{"formula": "SrYCo4C4", "sg": "F222", "case": "-3% biaxial strain in the (001) plane", "xc": "PBE", "near-Fermi-level density of states (DOS, window half-width ≈ 0.2 eV) [states/eV per atom]": 0.710}
{"formula": "Ti4WC5", "sg": "R-3m", "case": "+0.8% biaxial strain in the (0001) plane", "xc": "LDA", "near-Fermi-level density of states (DOS, window half-width ≈ 0.2 eV) [states/eV per atom]": 0.269}
{"formula": "Ni₃S₂", "sg": "No. 155", "case": "ε_biax = +3.6% in the (112̄0) plane, all other strains zero", "xc": "PBE", "near-Fermi-level density of states (DOS, window half-width ≈ 0.2 eV) [states/eV per atom]": 0.486, "E(ε) − E(0) [meV atom⁻¹]": 26.69, "average of the two in-plane principal stresses (tension taken as positive) [GPa]": 8.255}
{"formula": "HfWTi₂Si₄", "sg": "No. 6", "case": "-1.5% biaxial strain parallel to (001)", "xc": "PBEsol", "near-Fermi-level density of states (DOS, window half-width ≈ 0.2 eV) [states/eV per atom]": 0.501, "E(ε) − E(0) [meV atom⁻¹]": 6.581, "average of the two in-plane principal stresses (tension taken as positive) [GPa]": -4.618}